DFT results

compound & symmetry & method & absolute difference between majority- and minority-spin VBM energies [eV] & width of the fully spin-polarized energy window above the CBM [eV] \\
\hline
CaFe2Ti2(PO4)6 & R3 & r2SCAN+U & 0.12 & 1.75 \\
CuV2(P2O7)2 & P21/c & r2SCAN+U & 1.36 & 2.12 \\
EuC2O2N2 & R3c & r²SCAN & 3.91 & 0.13 \\
BaVO$_{3}$ & Cm, No. 8 & r2SCAN+U & 1.75 & 0.11 \\
C$_{30}$H$_{24}$CoN$_{8}$O$_{10}$ & P$\bar{1}$, No. 2 & r2SCAN+rVV10 & 0.98 & 0.01 \\
ZnVSiO$_{5}$ & P$\bar{1}$, No. 2 & r2SCAN+U & 1.28 & 0.81 \\
C$_{4}$H$_{20}$MnN$_{4}$O$_{18}$V$_{6}$ & P$\bar{1}$, No. 2 & r2SCAN+U+rVV10 & 1.20 & 0.06 \\
Cs$_{2}$RbPuBr$_{6}$ & P2$_{1}$/c, No. 14 & r2SCAN+U & 1.20 & 1.71 \\
RaMn3(PO4)3 & Imma & r2SCAN+U & 1.29 & 3.10 \\
C$_{13}$H$_{13}$CuN$_{3}$O$_{3}$ & P2$_{1}$, No. 4 & r2SCAN+rVV10 & 0.04 & 1.27 \\
Rb$_{3}$YbV$_{2}$O$_{8}$ & P$\bar{3}$m1, No. 164 & r²SCAN & 0.36 & 2.50 \\
NaCa$_{3}$Mg$_{3}$FeSi$_{8}$O$_{24}$ & P2, No. 3 & r2SCAN+U & 0.15 & 2.67 \\
VPO4·H2O & C2/c & r2SCAN+U & 1.47 & 1.30 \\
Li2MnCr2Ti2(PO4)6 & P-1 & r2SCAN+U & 0.16 & 0.01 \\
Na2PaSnTe4 & P2/m & r2SCAN+rVV10 & 0.78 & 0.37 \\
Eu2Be2SiO7 & P-421m & r²SCAN & 0.67 & 3.92 \\
RbNpVO$_{6}$ & C2, No. 5 & r2SCAN+U & 0.29 & 0.45 \\
NaCeBe$_{2}$H$_{8}$ & R$\bar{3}$, No. 148 & r²SCAN & 2.17 & 0.61 \\
LiCa4F10 & C2/m & r²SCAN & 0.08 & 6.24 \\
LiV(SO4)2 & P1 & r2SCAN+U & 1.36 & 1.29 \\
V$_{2}$MoSiO$_{6}$ & P1, No. 1 & r2SCAN+U & 1.48 & 1.25 \\
Rb$_{2}$SrPaS$_{4}$ & P2/m, No. 10 & r2SCAN+rVV10 & 2.02 & 0.22 \\
Tutton salt K$_{2}$Ni(SeO$_{4}$)$_{2}$·6H$_{2}$O & - & r2SCAN+U & 0.31 & 0.01 \\
Zn$_{2}$Cr$_{3}$O$_{8}$ & P$\bar{1}$, No. 2 & r2SCAN+U & 0.95 & 1.79 \\